First-principles data

Within r²SCAN+rVV10, BiGaO3 (Pmc21) is found to have a formation energy of -1.7 eV atom⁻¹.

Rh5Zn4Si (P4/mmm) was studied in SevenNet-0 (machine-learned potential), where its formation energy equals -0.5 eV atom⁻¹.